DFT results

a film of PtF4(010) (Fdd2) on Sc2O2S(0001) (P63/mmc) was studied in r2SCAN+rVV10, where its work of separation equals 0.80 J m-2, its shortest distance across the interface equals 2.18 angstrom and its interfacial dipole energy equals 3.76 eV.
Within r2SCAN+rVV10, a film of C(111) (Fd-3m) on W(111) (Im-3m) (remark: this method missed its lab check) is found to have a film material's bulk k-value (static, out-of-plane) of 5.79 and a bulk high-frequency dielectric constant of the film material along the film normal of 5.79.